Within r2SCAN+rVV10 and r2SCAN, CaAg2SiSe4 [I222] is found to have a strongest Raman line of 222 cm-1, a strongest Raman line percent of area of 50, a strongest Raman line efficiency of 2900 ×10⁻⁹ per cm per sr, a total Raman efficiency of 5900 ×10⁻⁹ per cm per sr and a mean electronic permittivity of 7.08.

Ruddlesden–Popper La2Ag2Ti3O10 was studied in DFT-r2SCAN, where its strongest Raman line equals 262 cm-1, its strongest Raman line percent of area equals 31, its strongest Raman line efficiency equals 670 ×10⁻⁹ per cm per sr, its total Raman efficiency equals 2200 ×10⁻⁹ per cm per sr and its mean electronic permittivity equals 5.57.